Calculated properties

HSE06 gives N_O–Nb_Zr in monoclinic zirconium(IV) oxide (charge +1, spin 1/2, on the O site with 3 Zr at a mean 2.09 Å, about C1 symmetry, nucleus: Zr with 6 O at 2.03 to 2.27 Å and 1 N at 2.25 Å, 2.25 Å from the atom with the most spin) (remark: hardly checked against measurements for such a metal; this charge is never the stable one; the isotropic part is numerically unsure by about 3 MHz; the isotropic part lacks core polarization) a ⁹¹Zr principal hyperfine coupling constant of smallest magnitude of 7.40 MHz, a zirconium-91 principal hyperfine coupling (intermediate in magnitude) of 8.10 MHz and a largest-magnitude principal value of the ⁹¹Zr hyperfine tensor of 9.23 MHz.